At the HSE level, strontium orthosilicate (Sr2SiO4) in Fddd shows a theoretical energy band gap of 5.67 eV.
According to r2SCAN+SOC, Ti2CoH2 in I4/mmm has a theoretical energy band gap of 0.00 eV.